Calculated properties

Si at the Σ5 (310)[001] symmetric tilt grain boundary in fcc Cu, 1.24 solute atoms per nm² by r²SCAN (remark: this method missed its lab check) => min. E$_{seg}$, E(most stable segregation site) − E(most stable site in bulk Cu) -0.35 eV